Computed values

compound & symmetry & case & functional & remark & surface energy [J/m2] \\
\hline
Y2Cu2Zn & Immm & (001) surface & DFT (r2SCAN) & - & 1.25 \\
(110)-oriented tetragonal Ti$_{3}$Nb$_{2}$ surface & I4/mmm, no. 139 & - & r2SCAN+rVV10 & - & 2.37 \\
(20-25)-oriented rhombohedral Pd$_{5}$Pt$_{3}$ surface & R-3m, no. 166 & - & DFT (r2SCAN) & - & 1.85 \\
(01-12)-oriented delafossite cuprous ferrite surface & R-3m, no. 166 & - & DFT (r2SCAN) & - & 0.70 \\
(110)-oriented orthorhombic Nb$_{2}$Pd$_{3}$Se$_{8}$ surface & Pbam, no. 55 & - & r2SCAN+rVV10 & - & 0.33 \\
(211)-oriented inverse perovskite Ba$_{3}$PbO surface & - & - & r2SCAN+rVV10 & - & 0.68 \\
(21-31)-oriented hexagonal Zr$_{4}$Ti$_{3}$ surface & P6$_{3}$/m, no. 176 & - & DFT (r2SCAN) & - & 1.97 \\
(11-1)-oriented monoclinic Ag$_{2}$HgSiSeS$_{3}$ surface & Cm, no. 8 & - & DFT (r2SCAN) & perhaps lowered by a distortion & 0.32 \\
(100)-oriented tetragonal MgHgSn$_{2}$P$_{4}$ surface & I-4, no. 82 & - & r2SCAN+rVV10 & - & 0.80 \\
(11-3)-oriented monoclinic CaLa$_{2}$TiO$_{6}$ surface & P2$_{1}$/c, no. 14 & - & r2SCAN+rVV10 & - & 1.19 \\
(110)-oriented tetragonal RhIr$_{4}$ surface & I4/m, no. 87 & - & r2SCAN+rVV10 & - & 3.55 \\
(010)-oriented triclinic RuNb$_{8}$Mo$_{3}$O$_{32}$ surface & P1, no. 1 & - & DFT (r2SCAN) & may be polar & 0.66 \\
(111)-oriented orthorhombic LaGeBi surface & Cmcm, no. 63 & - & DFT (r2SCAN) & - & 0.66 \\
(121)-oriented monoclinic La$_{3}$YSc$_{4}$O$_{12}$ surface & Pm, no. 6 & - & DFT (r2SCAN) & - & 1.30 \\
(111)-oriented cubic MnCo$_{7}$Pd$_{24}$ surface & Pm-3m, no. 221 & - & DFT (r2SCAN) & - & 1.50 \\
(010)-oriented orthorhombic Mn$_{3}$Fe surface & Immm, no. 71 & - & DFT (r2SCAN) & - & 2.08 \\
(110)-oriented cubic PtBiSb surface & P2$_{1}$3, no. 198 & - & DFT (PBEsol) & perhaps lowered by a distortion & 0.90 \\
(10-1)-oriented triclinic Ti$_{7}$Re(CO$_{3}$)$_{16}$ surface & P-1, no. 2 & - & DFT (r2SCAN) & may be polar & 0.65 \\
(101)-oriented tetragonal nickel niobate surface & P4$_{2}$/mnm, no. 136 & - & r2SCAN+U+rVV10 & - & 1.37 \\
Ba & Im-3m & (110) surface & DFT (r2SCAN) & - & 0.34 \\
HfB & Cmcm & (111) surface & DFT (r2SCAN) & - & 2.57 \\
(100)-oriented monoclinic yttrium pentaphosphide surface & P2$_{1}$/m, no. 11 & - & DFT (r2SCAN) & - & 0.73 \\
(201)-oriented orthorhombic HfZr$_{2}$N surface & C222$_{1}$, no. 20 & - & DFT (r2SCAN) & - & 1.98 \\
(001)-oriented monoclinic Pd$_{9}$Te$_{4}$ surface & P2$_{1}$/c, no. 14 & - & DFT (r2SCAN) & - & 0.76 \\
(201)-oriented orthorhombic ScRhAl surface & Pnma, no. 62 & - & DFT (r2SCAN) & - & 1.67 \\
(111)-oriented tetragonal AuSbN$_{2}$ surface & I-42d, no. 122 & - & DFT (r2SCAN) & perhaps lowered by a distortion & 0.28 \\
(411)-oriented tetragonal CaAl$_{12}$ surface & I4/mmm, no. 139 & - & DFT (r2SCAN) & - & 0.92 \\
(01-18)-oriented rhombohedral Hf$_{4}$CN$_{3}$ surface & R-3m, no. 166 & - & DFT (r2SCAN) & - & 1.74 \\
(0001)-oriented trigonal Ag$_{2}$MgTe$_{2}$ surface & P-3m1, no. 164 & - & r2SCAN+rVV10 & - & 0.49 \\
(411)-oriented tetragonal NbMo$_{4}$Si$_{3}$ surface & I4/mcm, no. 140 & - & DFT (r2SCAN) & - & 2.46 \\
(102)-oriented tetragonal ZnGa$_{2}$SiAs$_{4}$ surface & I-42m, no. 121 & - & r2SCAN+rVV10 & - & 0.90 \\
(110)-oriented tetragonal Ag$_{2}$MgSiS$_{4}$ surface & I-4, no. 82 & - & DFT (r2SCAN) & - & 0.62 \\